First-principles data

the reaction 3 Al(N(CH3)2)3(g) + Ni(CH2CHCH2)Cp(g) → NiAl3(s) + 17/5 CpH(g) + 9 HCN(g) + 173/10 H2(g) | ωB97M(2) with measured sublimation enthalpies and rev-vdW-DF2's formation energy of the solid (remark: the same calculation in ωB97M-V missed its lab check) | ΔrH(298 K): 19.79 eV